r2SCAN+rVV10 with HSE06 band edges predicts that a Mo (110)/Ta2O5 (111) (B-type pentoxide structure) stack has a Schottky barrier to the conduction band of 0.891 eV.
r2SCAN+rVV10 with HSE06 band edges gives the α-Ga (001)/cubic C (111) interface (remark: this method failed a lab check: a barrier's change between two metals on one substrate) a Schottky barrier to the conduction band of 3.86 eV.
r2SCAN+rVV10 with HSE06 band edges predicts that P63/mmc Ti2InN(0001) on Fd-3m C(111) (remark: this method failed a lab check: a barrier's change between two metals on one substrate) has a Schottky barrier to the conduction band of 4.19 eV and a Schottky barrier to the valence band of 1.11 eV.
r2SCAN+rVV10 with HSE06 band edges predicts that the Rh (111)/1L-SnSe2 contact (remark: the sheet didn't stay whole; this method failed a lab check: a barrier's change between two contacts, against spectra) has a Schottky barrier to the conduction band of 0.0794 eV and a Schottky barrier to the valence band of 1.36 eV.
r2SCAN+rVV10 with HSE06 band edges predicts that the CsCl-type HoHg (100)/cubic KBr (100) interface (remark: this method failed a lab check: a barrier's change between two metals on one substrate; 4f levels left out) has a Schottky barrier to the conduction band of 0.393 eV and a Schottky barrier to the valence band of 5.12 eV.
r2SCAN+rVV10 with HSE06 band edges predicts that the fcc Cu (111)/tetragonal Ag4SiO4 (101) interface (remark: this method failed a lab check: a barrier's change between two metals on one substrate) has a Schottky barrier to the conduction band of 0.272 eV and a Schottky barrier to the valence band of 1.53 eV.
r2SCAN+rVV10 with HSE06 band edges gives the tetragonal V8N (100)/cubic GeTe (100) interface (remark: this method failed a lab check: a barrier's change between two metals on one substrate) a Schottky barrier to the conduction band of 0.442 eV and a Schottky barrier to the valence band of -0.161 eV.
r2SCAN with hybrid band edges predicts that amorphous Ti0.8Zr0.2O2 on GaN (remark: a learned potential made the glass; this method failed a lab check: barrier for electrons) has a conduction-edge offset (Ti0.8Zr0.2O2 relative to GaN) of 0.762 eV.
r2SCAN+rVV10 with HSE06 band edges predicts that the fcc Cu (111)/hexagonal Li3P (10-10) interface, coincidence cell 2 (remark: this method failed a lab check: a barrier's change between two metals on one substrate) has a Schottky barrier to the conduction band of 0.238 eV and a Schottky barrier to the valence band of 1.05 eV.
r2SCAN+rVV10 with HSE06 band edges gives the cubic LuMg (111)/tetragonal GeO2 (101) interface (remark: this method failed a lab check: a barrier's change between two metals on one substrate) a Schottky barrier to the conduction band of -0.144 eV and a Schottky barrier to the valence band of 3.89 eV.
r2SCAN+rVV10 with HSE06 band edges predicts that the hexagonal V2AlC (10-10)/monoclinic AlWO4 (20-1) interface (remark: this method failed a lab check: a barrier's change between two metals on one substrate) has a Schottky barrier to the conduction band of 0.315 eV and a Schottky barrier to the valence band of 2.01 eV.
r2SCAN+rVV10 with HSE06 band edges gives P-62m TaN(10-10) on Cmcm Ca3VN3(010) (remark: this method failed a lab check: a barrier's change between two metals on one substrate) a Schottky barrier to the conduction band of 0.461 eV and a Schottky barrier to the valence band of 1.45 eV.
r2SCAN+rVV10 with HSE06 band edges gives Fm-3m Al(110) on P63/mmc InSe(0001) (remark: this method failed a lab check: a barrier's change between two metals on one substrate) a Schottky barrier to the conduction band of -0.262 eV and a Schottky barrier to the valence band of 1.38 eV.
r2SCAN+rVV10 with HSE06 band edges gives monolayer InSe on Rh(111) (remark: this method failed a lab check: a barrier's change between two contacts, against spectra) a Schottky barrier to the conduction band of 0.500 eV and a Schottky barrier to the valence band of 1.91 eV.
r2SCAN with HSE06 band edges predicts that PdGe in contact with Ge (001) has a Schottky barrier to the conduction band of 0.699 eV and a Schottky barrier to the valence band of -0.0467 eV.
r2SCAN+rVV10 with HSE06 band edges gives the orthorhombic Mo2C (101)/tetragonal Ba2PbO4 (112) interface (remark: this method failed a lab check: a barrier's change between two metals on one substrate) a Schottky barrier to the conduction band of -0.304 eV and a Schottky barrier to the valence band of 2.71 eV.
r2SCAN+rVV10 with HSE06 band edges gives the cubic FeNi3 (111)/trigonal GaPO4 (0001) interface (remark: this method failed a lab check: a barrier's change between two metals on one substrate) a Schottky barrier to the conduction band of 2.29 eV and a Schottky barrier to the valence band of 4.43 eV.
r2SCAN with HSE06 band edges gives Sb in contact with AlGaSb2 (110) (remark: this method failed a lab check: a barrier's change between two contacts on one III–V crystal; this method failed a lab check: a barrier's change between two nitrides or other such compounds on Si or Ge) a Schottky barrier to the conduction band of 0.482 eV and a Schottky barrier to the valence band of 0.366 eV.
r2SCAN+rVV10 with HSE06 band edges predicts that the C40 NbGe2 (0001)/paraelectric BaAl2O4 (0001) interface (remark: this method failed a lab check: a barrier's change between two metals on one substrate) has a Schottky barrier to the conduction band of 2.15 eV and a Schottky barrier to the valence band of 3.48 eV.
r2SCAN+rVV10 with HSE06 band edges predicts that the cubic ZrC (100)/cubic ErAuSn (100) interface (remark: this method failed a lab check: a barrier's change between two metals on one substrate; 4f levels left out) has a Schottky barrier to the conduction band of 0.214 eV and a Schottky barrier to the valence band of -0.187 eV.
r2SCAN+rVV10 with HSE06 band edges predicts that the bcc Li (110)/hexagonal AlN (11-20) interface, coincidence cell 2 (remark: this method failed a lab check: a barrier's change between two metals on one substrate) has a Schottky barrier to the conduction band of 2.40 eV and a Schottky barrier to the valence band of 3.24 eV.
r2SCAN+rVV10 with HSE06 band edges gives the Zr (0001)/1L-α-In2Se3 (octahedral In down) contact (remark: the sheet didn't stay whole; this method failed a lab check: a barrier's change between two contacts, against spectra) a Schottky barrier to the conduction band of 0.651 eV and a Schottky barrier to the valence band of 0.887 eV.
r2SCAN+rVV10 with HSE06 band edges gives an In (101)/ThO2 (111) (fluorite structure) stack a Schottky barrier to the conduction band of 2.14 eV.
r2SCAN+rVV10 with HSE06 band edges gives the Pt (100)/1L-α-In2Se3 (tetrahedral In down) contact (remark: the sheet didn't stay whole; this method failed a lab check: a barrier's change between two contacts, against spectra) a Schottky barrier to the conduction band of 0.300 eV and a Schottky barrier to the valence band of 1.24 eV.